When B on N's site in BN in F-43m (charge -1, spin 1/2, about C3v symmetry, nucleus: N with 4 B at 1.56 Å, 5.18 Å from the atom with the most spin, mean of 3 alike) is calculated with r2SCAN on HSE06 geometries, the ¹⁴N nuclear quadrupole coupling constant is -0.03 MHz and the net unpaired spin inside the atomic Voronoi polyhedron is 0.004 electrons.

When Ca diffusion by exchange with a vacancy in AuAl2 intermetallic in Fm-3m, #225 (substituting for Al, as a complex with a vacant Al site) is calculated with PBEsol on r2SCAN geometries (remark: not checked against measurements; may not be converged with the cell's size), the binding energy of the solute–vacancy pair (positive values mean binding) is 0.73 eV.

When the CsCl-type RuAl Σ3 (111)[1-10] symmetric tilt boundary with Sn replacing Al (with 1.62 solute atoms per square nanometre) is calculated with GGA-PBEsol (remark: not checked against measurements), the most-stable-site segregation energy, bulk RuAl same-site reference, negative when bound is -0.28 eV.

We ran r2SCAN with HSE06 band edges on B on the Se site in Zn4SeS3 in P-43m, #215 (alloy with an ordered atomic arrangement) (remark: a charge may not be stable) and found that its zero-phonon transition energy for electron capture by the q = 0 defect is 1.84 eV, its Franck–Condon relaxation energy on electron trapping by the 0 charge state is 1.21 eV, its average phonon energy ⟨ħω⟩ for electron trapping at a defect of charge 0 is 19 meV, its lower bound on the electron–phonon coupling strength (Huang–Rhys S) for electron capture at defect charge 0 is 62.2, its classical barrier for nonradiative electron capture in the 0 charge state is 0.08 eV and its 300 K emission peak width (FWHM) for capture of a CBM electron by the 0 charge state is 0.60 eV.

We ran GGA-PBEsol on P21/c monoclinic Hf0.5Zr0.5O2 with cation-site Y (6.25%) and anion-site Cl (3.12%) (unstressed, disorder represented by a single Hf15Zr15Y2O62Cl2 quasirandom cell) (remark: not checked against measurements) and found that its mean optical dielectric constant is 5.17.

When Nb randomly substituted for Ti in TiSi2 (titanium silicide) in Fddd, #70 (concentration 9% on the titanium sublattice, 2.9 per 100 sites overall) is calculated with r2SCAN on PBEsol geometries, the rough proportion of the projected density of states (PDOS) at the Fermi energy due to titanium is 77 %, the rough proportion of the projected density of states (PDOS) at the Fermi energy due to silicon is 18 % and the rough proportion of the projected density of states (PDOS) at the Fermi energy due to niobium is 6 %.

When the wet-etch step in which H3PO4 in water breaks the Si-O bond of the SiO2 cluster model Si(OSiH3)(OH)2-OSiH3 (4 additional explicit water molecules, 1 M etchant, associative mechanism) is calculated with ωB97M-V/SMD//B3LYP-D4 (remark: this method missed its lab check; the change with temperature is unreliable), the ΔG‡(80 °C, largest rise from reactants or any earlier minimum) is 80.7 kJ mol⁻¹, the log10 of the per-bond transition state theory rate in s⁻¹ at 80 °C in 1 M etchant is 0.9, the ΔG‡(160 °C, largest rise from reactants or any earlier minimum) is 99.5 kJ mol⁻¹ and the log10 of the per-bond transition state theory rate in s⁻¹ at 160 °C in 1 M etchant is 1.0.

We ran r2SCAN+rVV10 on a shorted capacitor of polar (Pca21) Hf0.5Zr0.5O2 (111) between Ru(0001) electrodes (6 cation planes thick, ordered alloy, hcp Ru strained to fit the film, abrupt single-domain model, polarization counted from cubic fluorite, with Pt in place of the metal of the electrode's first plane at its top interface, at the top electrode) (remark: this method missed its lab check; includes any change in the interface's bonding) and found that its change in electron Schottky barrier height on polarization reversal (P away from minus toward the electrode) is 0.23 eV and its effective electrode screening length (λ_eff) is 0.031 Å.

We ran r2SCAN-D4/SMD//B3LYP-D4 on the wet-etch step in which HF in water breaks the Zr-O bond of the ZrO2 cluster model Zr(OH)3-OZr(OH)3 (pathway with the entering group first bound to the metal, at 1 M etchant with 6 more explicit waters) (remark: this method missed its lab check; includes the metal's uptake of water; the metal may hold too few waters; forms with a further bridge, which can be much lower, were left out) and found that its Gibbs free energy of association of the separated reactants into the reactant complex at 25 °C is -103.9 kJ mol⁻¹, its first transition-state free energy referenced to the reactants at infinite separation (zirconium–fluorine bond formation, 25 °C) is -75.3 kJ mol⁻¹, its Gibbs free energy of the first intermediate (bond intact, new non-water ligand on the metal) relative to the separated reactants at 25 °C is -126.1 kJ mol⁻¹, its ΔG‡ of TS2 (2 H transfers) measured from the separated reactants at 25 °C is -111.0 kJ mol⁻¹, its Gibbs free energy of the second intermediate (bond intact, new non-water ligand on the metal) relative to the separated reactants at 25 °C is -129.9 kJ mol⁻¹ and its Gibbs free energy change at 25 °C from the separated reactants to the third transition state (2 H transfers) is -95.6 kJ mol⁻¹.

When one Au atom adsorbed on the Cu(110) slab with an applied equibiaxial tensile strain of 3% is calculated with transition-state theory on PBEsol with r2SCAN+rVV10's prefactor (remark: not checked against measurements; the prefactor is assumed, and may be tenfold off), the single-path rate of place exchange between adatom and surface atom at 25 °C is 120000 s⁻¹, the single-path rate of place exchange between adatom and surface atom at 100 °C is 3.2e+06 s⁻¹, the single-path rate of place exchange between adatom and surface atom at 250 °C is 1.3e+08 s⁻¹ and the single-path rate of place exchange between adatom and surface atom at 400 °C is 1e+09 s⁻¹.

When an ordered monolayer of the aminosilane C15H36N2Si (O-H* + R-SiMe2(NMe2) → O-SiMe2R* + HNMe2, R = 11-aminoundecyl) on 4H-SiC (0001) bearing a single OH on each uppermost Si atom is calculated with rev-vdW-DF2 (remark: not checked against measurements; on the hexagonally stacked one of this polytype's two terraces; a small difference, which magnifies errors), the reaction energy ΔE_r per molecule inserted into the monolayer (from 2.04 to 2.44 molecules/nm², negative if downhill) is 0.5 eV and the reaction energy ΔE_r per molecule inserted into the monolayer (from 2.44 to 3.05 molecules/nm², negative if downhill) is -1.3 eV.

We ran r2SCAN+rVV10 on F2 on Ge(100)-(2×1) bearing an OH–H pair on every dimer in the same-side (non-alternating) arrangement along the row (coverage 0.78 per nm², reacted: split into 2 × F (on Ge), 1 F-F bond opened) (remark: not checked against measurements) and found that its reactive adsorption energy relative to the gas-phase molecule (negative = exothermic) is -6.52 eV.